First-principles data

tetragonal Sr$_{2}$MgRhO$_{6}$(110) in I4/m, O termination above MgRhO$_{2}$, from the bulk band edges by r2SCAN => conduction band minimum below the vacuum level 5.76 eV
monoclinic Sr$_{2}$BN$_{2}$I(10$\bar{1}$) in P2$_{1}$/m, 2 I termination above Sr, from the bulk band edges by HSE06 => conduction band minimum below the vacuum level 2.23 eV
NaNd3GeS7 in P63, (10-10) surface, ending in half a plane of Na over S, from the bulk band edges by r2SCAN (remark: 4f levels left out) => conduction band minimum below the vacuum level 1.90 eV
monoclinic ScGa$_{7}$N$_{8}$(001) in Cm, Ga$_{2}$N$_{2}$ termination above ScGaN$_{2}$, from the bulk band edges by r2SCAN => conduction band minimum below the vacuum level 3.82 eV
monoclinic Y$_{2}$CoCrO$_{6}$(010) in P2$_{1}$/c, 2 O termination above Y, from the bulk band edges by r²SCAN+U => conduction band minimum below the vacuum level 3.75 eV
ZrNb3O6 in R-3, (10-11) surface, ending in O over O and ZrNb, from the bulk band edges by r2SCAN => conduction band minimum below the vacuum level 3.04 eV
CuPS3 in P42/mnm, (101) surface, ending in S over Cu, from the bulk band edges by HSE06 => conduction band minimum below the vacuum level 3.78 eV
monoclinic BaTe$_{2}$F$_{10}$(20$\bar{1}$) in C2/c, 2 F termination above F, from the bulk band edges by HSE06 => conduction band minimum below the vacuum level 2.41 eV
triclinic C$_{9}$H$_{7}$NaO$_{7}$(010) in P$\bar{1}$, H termination above O, from the bulk band edges by HSE06 => conduction band minimum below the vacuum level 2.20 eV
monoclinic Re₃S₄Br(001) surface in No. 14, Br-terminated, with S, ReS₂ and 2 Re beneath, from the bulk band edges by HSE06 => conduction band minimum below the vacuum level 4.74 eV
tetragonal NdBi$_{2}$O$_{4}$Cl(102) in P4/mmm, O termination above O and Bi, from the bulk band edges by r2SCAN (remark: 4f levels left out) => conduction band minimum below the vacuum level 4.29 eV
BiSbSe3 in Pnma, (102) surface, ending in Se over Bi, from the bulk band edges by HSE06 => conduction band minimum below the vacuum level 4.11 eV